DFT results

With r²SCAN, we obtain for the (110) surface of CoGeNiSi in Pmm2 (thickness t = 4.4 Å) an E$_{surf}$ of 1.1 J m-2.
With DFT-LDA, we obtain for the (100) surface of orthorhombic NiGe in Pnma (5.3 Å film) an E$_{surf}$ of 2.1 J m-2.
Calculations on the (110) surface of rock-salt SnSe in Fm-3m (18.9 Å film) with WC (remark: doubtful: it includes the strain energy of another functional's geometry) yield an E$_{surf}$ of 0.4 J m-2.
Calculations on the (111) surface of gamma′-Ni3Al in Pm-3m (6.1 Å film) with MEAM (force field) yield an E$_{surf}$ of 1.7 J m-2.